Simulation summary

## RaPb2Br6 in P-31m, No. 162
r2SCAN shifted to the HSE06 gap + spin-orbit coupling results
long-wavelength index of refraction: 2.01
optical dielectric constant: 4.04
589 nm refractive index: 2.11
long-wavelength birefringence: 0.017
birefringence at 589 nm: 0.022
Abbe coefficient: 13

## CeP2Se6 in P42/m
r2SCAN+rVV10 shifted to the HSE06 gap results
long-wavelength index of refraction: 2.89
optical dielectric constant: 8.35
589 nm refractive index: 2.28
long-wavelength birefringence: 0.365
birefringence at 589 nm: 0.355
E_onset (direct absorption, α = 1/μm): 1.44 eV

## Tl3Ac2BiS6 in C2/m, No. 12
r2SCAN shifted to the HSE06 gap + spin-orbit coupling results
long-wavelength index of refraction: 2.86
optical dielectric constant: 8.19
589 nm refractive index: 3.62
long-wavelength birefringence: 0.018
birefringence at 589 nm: 0.232
E_onset (direct absorption, α = 1/μm): 2.07 eV

## TlNiMo2O8 in P-3m1, No. 164
r2SCAN+U shifted to the HSE06 gap results
long-wavelength index of refraction: 2.30
optical dielectric constant: 5.28
589 nm refractive index: 2.48
long-wavelength birefringence: 0.138
birefringence at 589 nm: 0.305
E_onset (direct absorption, α = 1/μm): 1.16 eV

## La6MgGe2Se14 in P3, No. 143
r2SCAN+rVV10 shifted to the HSE06 gap results
long-wavelength index of refraction: 2.70
optical dielectric constant: 7.31
589 nm refractive index: 2.95
long-wavelength birefringence: 0.013
birefringence at 589 nm: 0.024
E_onset (direct absorption, α = 1/μm): 2.68 eV

## Li2ZrI6 in R-3
r2SCAN shifted to the HSE06 gap + spin-orbit coupling results
long-wavelength index of refraction: 2.28
optical dielectric constant: 5.18
589 nm refractive index: 2.55
long-wavelength birefringence: 0.015
birefringence at 589 nm: 0.004
E_onset (direct absorption, α = 1/μm): 2.35 eV

## KGa3 in I-4m2
r2SCAN shifted to the HSE06 gap results
long-wavelength index of refraction: 4.99
optical dielectric constant: 24.9
589 nm refractive index: 5.26
long-wavelength birefringence: 0.583
birefringence at 589 nm: 1.992
E_onset (direct absorption, α = 1/μm): 0.67 eV

## (C4H4N2)(C6H2O4Cl2) in P-1, No. 2
r2SCAN+rVV10 shifted to the HSE06 gap results
long-wavelength index of refraction: 1.86
optical dielectric constant: 3.45
589 nm refractive index: 1.96
long-wavelength birefringence: 0.557
birefringence at 589 nm: 0.724
E_onset (direct absorption, α = 1/μm): 2.56 eV

## Rb4Sm3NpS8 in R-3m, No. 166
r2SCAN+rVV10 shifted to the HSE06 gap results
long-wavelength index of refraction: 2.19
optical dielectric constant: 4.81
589 nm refractive index: 2.40
long-wavelength birefringence: 0.183
birefringence at 589 nm: 0.367
E_onset (direct absorption, α = 1/μm): 1.88 eV

## BaBiAlS4 in P21/m
r2SCAN shifted to the HSE06 gap + spin-orbit coupling results
long-wavelength index of refraction: 2.61
optical dielectric constant: 6.80
589 nm refractive index: 2.94
long-wavelength birefringence: 0.130
birefringence at 589 nm: 0.090
E_onset (direct absorption, α = 1/μm): 2.43 eV

## SrLu2S4 in Pnma, No. 62
r2SCAN shifted to the HSE06 gap results
long-wavelength index of refraction: 2.35
optical dielectric constant: 5.52
589 nm refractive index: 2.46
long-wavelength birefringence: 0.051
birefringence at 589 nm: 0.065
E_onset (direct absorption, α = 1/μm): 3.59 eV

## NaSr2CmTi4O12 in P-42m, No. 111
r2SCAN shifted to the HSE06 gap results
long-wavelength index of refraction: 2.26
optical dielectric constant: 5.12
589 nm refractive index: 2.36
long-wavelength birefringence: 0.016
birefringence at 589 nm: 0.016
Abbe coefficient: 18